First-principles data

Calculations on Ca4La2Sb3O2 (I4/mmm) with r2SCAN+rVV10 yield a unscreened plasma energy of free electrons of 2.20 eV, a least unscreened plasma energy over polarisations of 0.09 eV, a lowest plasmon of 9.09 eV, an interband onset of 0.45 eV, a sunlight absorbed by an opaque piece of 71 % and a daylight through a 10 nm film of 50 %.

Calculations on TaIr<sub>2</sub>Zn (Pmmm, No. 47) with DFT (r2SCAN) yield a unscreened plasma energy of free electrons of 6.09 eV, a least unscreened plasma energy over polarisations of 3.13 eV, a lowest plasmon of 14.72 eV, a sunlight absorbed by an opaque piece of 43 %, a daylight through a 10 nm film of 20 % and a width of hyperbolic range of 0.39 eV.

Calculations on Ca8Pd2Au3 (Cmmm) with DFT (r2SCAN) yield a unscreened plasma energy of free electrons of 2.65 eV, a least unscreened plasma energy over polarisations of 2.50 eV, a lowest plasmon of 10.26 eV, a plasmonic quality −ε1/ε2 at 633 nm of 1.4, a sunlight absorbed by an opaque piece of 34 % and a daylight through a 10 nm film of 49 %.

Calculations on SrAgAu (Pnma, No. 62) with DFT (r2SCAN) yield a unscreened plasma energy of free electrons of 4.31 eV, a least unscreened plasma energy over polarisations of 3.78 eV, a lowest plasmon of 7.13 eV, a plasmonic quality −ε1/ε2 at 633 nm of 0.17, a sunlight absorbed by an opaque piece of 40 % and a daylight through a 10 nm film of 29 %.